Computed values

4H-SiC, Hg(Si), 4H polytype, charge +1, spin 3/2, on the hexagonal site of Si, about C3v symmetry, nucleus: Hg with 4 C at 2.18 to 2.19 Å, part of the defect, 2.18 Å from the atom with the most spin / DD-PBE0 on HSE06 geometries (remark: the isotropic part lacks core polarization) / isotropic ¹⁹⁹Hg hyperfine coupling a -893 MHz / axial ¹⁹⁹Hg hyperfine coupling b (A∥ = a + 2b) 0.62 MHz
bare zinc-blende ZnS(110), recoil ejection of S from the surface, kick along the outward normal to the S atom, which has 4 S-Zn bonds to the surface and lies 2.05 Å below the highest atom, 1.22 nm² cell at 0 K, one trajectory after a recoil of 10.14 eV / r²SCAN molecular dynamics / magnetic moment within the S's atomic spheres (at 72.05 fs) 0.82 μB / magnetic moment within the S's atomic spheres (at 85.91 fs) 0.92 μB / magnetic moment within the S's atomic spheres (at 103.64 fs) 0.99 μB / magnetic moment within the S's atomic spheres (at 122.66 fs) 1.02 μB / magnetic moment within the S's atomic spheres (at 139.52 fs) 1.05 μB / magnetic moment within the S's atomic spheres (at 160.83 fs) 1.09 μB
vapor-phase SiCl₂ insertion into a bond of RhCl(PF₃)₂ producing Rh(SiCl₃)(PF₃)₂ / PW6B95-D3(BJ)//ωB97X-D3(BJ) (remark: the same calculation in ωB97M-V missed its lab check on transition metals' reaction enthalpies; the bond is only partly broken in the product) / reaction enthalpy at 298 K -228.8 kJ/mol
Rh(EtCp)(chd) adsorbed on Rh(211) precovered with 7.9 NH per nm², 1.78 nm² cell, chd: 1,3-cyclohexadiene / r²SCAN+rVV10//rev-vdW-DF2 (remark: the same calculation in rev-vdW-DF2 missed its lab check on clean surfaces; an adsorbate's ring lies on the surface, and has nearly left its metal; the slab's lower magnetic state isn't used; it binds differently on the clean surface) / change in adsorption energy from the clean surface (positive if weaker) 2.85 eV
amorphous phase of TiSi₂O₆, one NO molecule / PBE0-D3(BJ) on r²SCAN+rVV10 geometries (remark: not checked against measurements; a learned potential made the glass; the search can miss sites where the gas takes an electron or reacts; in some cells the top is approximate, as no saddle converged) / barrier to permeation (highest point of the easiest path through the glass, relative to the free gas, median over 5 cells) 0.88 eV
GaN, Nᵢ–Mn(Ga), charge +1, spin 2, about Cs symmetry, nucleus: N with 1 N at 1.27 Å, 1 Mn at 1.83 Å and 1 Ga at 1.89 Å, part of the defect, 1.83 Å from the atom with the most spin / HSE06 (remark: a state with opposed spins is lower; not HSE06's ground state) / net p spin on the atom (in its PAW sphere) 0.213 electrons
cubic Y₂O₃ [No. 206], Bi(Y), charge -1, spin 1/2, on the Y site with 6 O at a mean 2.28 Å, about C3 symmetry, nucleus: Y with 6 O at 2.19 to 2.38 Å, 3.56 Å from the atom with the most spin, mean of 3 alike / PBEsol on HSE06 geometries (remark: this charge is never the stable one; the isotropic part lacks core polarization) / isotropic ⁸⁹Y hyperfine coupling a 0.52 MHz / axial ⁸⁹Y hyperfine coupling b (A∥ = a + 2b) -0.37 MHz
amorphous In2O3, O atom (bonded to 4 In; 3.35 Å from the defect) at interstitial H (charge -1; as a hydroxyl; nearest metals In at 2.3 Å, In at 2.7 Å, In at 2.7 Å, In at 2.8 Å and In at 3.1 Å) / LAK on r²SCAN geometries (remark: such values missed their lab check; a learned potential made the glass; it may ionize in a larger cell; metals trap two of the electrons, and in HSE06 such forms are almost never as stable as charge +1; includes a lasting rearrangement of the glass; the sign means little, as η is near 1) / quadrupole coupling C_Q of ¹⁷O -2.35 MHz